Computed values

According to r²SCAN, Si-site Zn near the a-SiO2/a-InGaZnO4 interface (4-coordinated site (all O) in amorphous SiO2, 5.7 Å away from interface 2) (remark: one site in one model; a metastable level in HSE06; includes a wider rearrangement of the stack; the same calculation in HSE06 missed its lab check) has a trap energy ET − EV for the -1/-2 transition, with respect to the a-InGaZnO4 valence band of 1.29 eV.